CsBi3Se5 [Pnma]; r2SCAN+rVV10; electron effective mass along c: 0.11 m0; electron effective mass along the b axis: 0.29 m0
C₁₀H₁₀BrF₆N₂P [P2₁/c]; r2SCAN+rVV10; electron effective mass at 20° from the a axis: 1.4 m0; me* at 14° from [101]: 2.4 m0; electron effective mass along the b axis: 2.6 m0
Ce₃CmV₄O₁₆ [C222]; r2SCAN+U; electron effective mass along a: 0.66 m0; electron effective mass along the b axis: 1.4 m0; electron effective mass along c: 1.4 m0
MnS2 [P63mc]; r2SCAN+rVV10; in-plane (ab) electron effective mass: 0.86 m0; electron effective mass along c: 3.1 m0
Gd₂O₂(CN₂) [P3̄m1]; r²SCAN; in-plane (ab) electron effective mass: 4.5 m0; electron effective mass along c: 39 m0
GeS [Imm2]; r2SCAN+rVV10; electron effective mass along the b axis: 0.15 m0; electron effective mass along c: 0.38 m0; electron effective mass along a: 1.2 m0
KInF4 [Pnma]; r²SCAN; electron effective mass along c: 0.58 m0; electron effective mass along the b axis: 0.60 m0; electron effective mass along a: 0.77 m0
LiY(CO₃)₂ [C2/c]; r²SCAN; electron effective mass in a direction tilted 8 degrees from the perpendicular to the ab plane: 1.3 m0; electron effective mass along the b axis: 1.9 m0; electron effective mass at 8° from the a axis: 5.6 m0